DFT results

With r2SCAN, we obtain for interstitial H in amorphous In-Ga-Zn oxide (In:Ga:Zn = 1:1:2) (162-atom sample no. 7, Fermi level at the conduction band minimum, against ½H2) (remark: a learned potential made the glass; not checked against measurements; includes a lasting rearrangement of the glass) a defect formation energy at the lowest-energy site (q = -1, OH beside two trapped electrons) of 0.30 eV. With scalar-relativistic r2SCAN, we obtain for the isolated neutral S–Zr diatomic system (lowest state found, repulsive part of V(R), classical collision of moving Zr with stationary S, lab-frame projectile energy) (remark: not checked against measurements) a Sn(E = 385 eV) of 584 eV Å², a Sn(E = 1154 eV) of 1060 eV Å², a Sn(E = 3845 eV) of 1710 eV Å² and a Sn(E = 11536 eV) of 2470 eV Å². Calculations on wz-GaN:Zn,Sn with 12.5% Zn and 12.5% Sn as percentages of all cation sites (zero external stress, random alloy modelled by one Ga36Zn6Sn6N48 SQS) with HSE06 (remark: not checked against measurements) yield a static k value perpendicular to the c-axis at fixed strain of 10.08 and a clamped static relative permittivity along the c axis of 11.40. Calculations on a W atom (in C4O4W; bonded to 4 C, and to O and 2 Ir of the surface) of reacted W(CO)6 (split into C4O4W (on Ir and O) and 2 × CO (on Ir)) on Ir(111)-(2×2)-O (θ = 1/4, fcc sites) (adsorbed at an areal density of 0.98/nm²) with RPBE ΔSCF on r2SCAN+rVV10 geometries (remark: its lab check passed, but had no case like this; its calibration, in a metal, may not carry over; other products may be lower; less sure for a transition metal in a compound) yield a W 4f7/2 BE (vs. EF, one-point calibration to experiment) of 31.05 eV. Calculations on the rutile phase of TiO2 ((110) film strained 50% of the way to the lattice of RuO2, space group Cmm2, the ideal rutile cell's axes a ≤ b) with LDA (remark: the same calculation in r2SCAN+rVV10 missed its lab check; functionals disagree on how polar it is; the cell is polar, so this may be a frozen ferroelectric's response; r2SCAN+rVV10 missed a lab check of how strain shifts anatase's soft mode; undoped rutile TiO2 comes out much too soft) yield a frequency of the soft mode polarized along a of 95 1/cm, a soft phonon frequency for polarization along b of 95 1/cm, a soft-mode frequency along the c axis of 61 1/cm, a fraction of the a-axis ionic permittivity due to the soft mode of 0.64, a relative weight of the soft mode in the phonon part of the permittivity (E ∥ b) of 0.64 and a soft-mode fraction of the ionic dielectric constant along c of 0.92. With r2SCAN, we obtain for a Ta-for-Ga substitution (Ta(Ga)) in ZnGaInO4 in P2/m (Ga and Zn ordered in rows, charge +2, atom: Ga with 4 O at 1.85 to 1.91 Å, 3.3 Å from the defect) a ground-state partial charge on gallium from Bader analysis of 1.90 e and a change in Ga Bader charge relative to the perfect crystal of -0.03 e. Calculations on the reaction O-H* + O-HfCl3* → (O)2HfCl2* + HCl (later ligand exchange; following O-H* + HfCl4 → O-HfCl3* + HCl; the grafted Hf is bonded to two O and one OH of the surface; one surface proton has also moved) on hydroxylated monoclinic HfO2(001), with 7.6 bridging OH per nm² (1.06 nm² cell) with RPBE//r2SCAN+rVV10 (remark: not checked against measurements; may be largely strain) yield an E_rxn to fully separated products of 0.79 eV, a reaction energy ΔE before by-product desorption, products adsorbed of 0.89 eV and an E_des (product) of -0.10 eV. With HSE06 on r2SCAN+rVV10 geometries, we obtain for a van der Waals stack of 8 MoSe2 monolayers in AbA BcB CaC AbA BcB CaC AbA BcB registry (stacking listed bottom to top, anions in uppercase) (remark: not checked against measurements) a site-averaged electrostatic potential difference φ_2 − φ_1 (layers indexed bottom to top) of -38.8 mV, a site-averaged electrostatic potential difference φ_3 − φ_2 (layers indexed bottom to top) of -47.8 mV, a site-averaged electrostatic potential difference φ_4 − φ_3 (layers indexed bottom to top) of -48.2 mV, a site-averaged electrostatic potential difference φ_5 − φ_4 (layers indexed bottom to top) of -48.3 mV, a site-averaged electrostatic potential difference φ_6 − φ_5 (layers indexed bottom to top) of -48.3 mV and a site-averaged electrostatic potential difference φ_7 − φ_6 (layers indexed bottom to top) of -48.3 mV. Calculations on an M-phase (P21/c) ZrO2 (111) film with 8 layers of metal ions and vacuum on both sides (after in-plane lattice relaxation, areas referred to the as-cut slab, bare surfaces) with r2SCAN+rVV10 (remark: not checked against measurements) yield an interlayer separation Δz between cation planes 1 and 2 (plane 1 at the surface, two-face average) of 2.850 Å, an interlayer separation Δz between cation planes 2 and 3 (plane 1 at the surface, two-face average) of 2.864 Å, an interlayer separation Δz between cation planes 3 and 4 (plane 1 at the surface, two-face average) of 2.863 Å and an interlayer separation Δz between cation planes 4 and 5 (plane 1 at the surface, two-face average) of 2.862 Å. Calculations on polar orthorhombic (Pca21) HfO2 with Nd on 6.25% of the cation sites and compensating vacancies on 1.56% of the O sites (stress-free, one quasi-random Hf30Nd2O63 cell, uniform polarization reversal with oxygen crossing the cation planes, through Pbcm) with LDA (remark: the same calculation in r2SCAN+rVV10 missed its lab check; real films switch at far lower fields) yield a theoretical intrinsic coercivity from the steepest slope of the polarization-reversal path, forward of 19.0 MV/cm and an intrinsic Ec from the steepest slope of the path (backward) of 18.5 MV/cm. With r2SCAN+rVV10//rev-vdW-DF2, we obtain for Mo(HN(CH3)2)(N(CH3)2)3(NH2) adsorbed on Mo/N-terminated β-Mo2N(001) (remark: the same calculation in rev-vdW-DF2 missed its lab check; may include the slab's own magnetism) a formation energy relative to Mo(s), CH4(g), NH3(g) and H2(g) of 3.77 eV. With harmonic transition-state theory on optB88-vdW//rev-vdW-DF2, we obtain for the reaction CH2CO* → CHCO* + H* on Ru(10-15) (remark: the same calculation in rev-vdW-DF2 missed its lab check on barriers) a log10 of the forward rate constant in s⁻¹ at 200 °C of 8.3, a log10 of the forward rate constant in s⁻¹ at 300 °C of 9.1, a log10 of the forward rate constant in s⁻¹ at 400 °C of 9.7, a log10 of the reverse rate constant in s⁻¹ at 300 °C, per site at unit coverages of 4.9 and a log10 γ at 300 °C, γ = reaction probability per gas-surface collision of 0.0.